Computed values

CuTe2Br, sheet / PBE+D3(BJ) / valence band maximum below the vacuum level 5.04 eV
ordered BiBr1.5I1.5, sheet, +4.8% uniaxial strain in its plane, at right angles to a shortest lattice vector / r²SCAN (remark: doubtful) / valence band maximum below the vacuum level 7.06 eV
ordered Mo0.25W0.75Se2, sheet, +3% biaxial strain in its plane / r²SCAN / valence band maximum below the vacuum level 5.44 eV
ordered HfTe0.5Se0.5S, sheet, +1.5% biaxial strain in its plane / HSE06@PBE / valence band maximum below the vacuum level 6.10 eV
Hf3S5Se, sheet / HSE06@PBE / valence band maximum below the vacuum level 6.52 eV
HfSn2S5Se, sheet / PBEsol / valence band maximum below the vacuum level 6.09 eV
phosphorus (P), sheet, +1.6% uniaxial strain along a shortest lattice vector, other dimensions held / r²SCAN / valence band maximum below the vacuum level 5.09 eV
SrBrI, sheet / PW91 / valence band maximum below the vacuum level 7.09 eV